DFT results

According to DFT (r2SCAN), LiB3 (P4/mbm) has a magnetization M of 0.00 μB/atom.
According to DFT-PBE, CoTaTe2 (P21/c) has a magnetization M of 0.00 μB/atom.
According to r2SCAN+rVV10, Cr5O9Cl6 (R3) has a magnetization M of 0.00 μB/atom.
At the DFT-PBE level, monoclinic tricobalt tetraselenide shows a magnetization M of 0.19 μB/atom.